Computed values

Formula	Symmetry	Case	Functional	Result
ordered In0.5Al0.5Te	No. 187	-	PBE+D3(BJ)	C33 31.67 GPa; C44 11.18 GPa; maximum zone-centre phonon frequency ω_max of the modelled cell 428.2 cm^-1; ν_H 0.243
ZnSiN2 (zinc silicon nitride)	No. 156	Al replacing Zn (AlZn), 1 out of 9	SevenNet-l3i5 (machine-learned potential)	substitution energy E_sub -2.90 eV
Au4Cu	R-3m	(10-11) surface, 10.1 Å film	PBE	work function 5.00 eV
PbFe2TiO6	R3	neutral Fe vacancy (site 1 of 2), 40-atom cell	PBEsol	average outward displacement of the defect's nearest neighbors 0.259 Å; maximum host-atom displacement 0.481 Å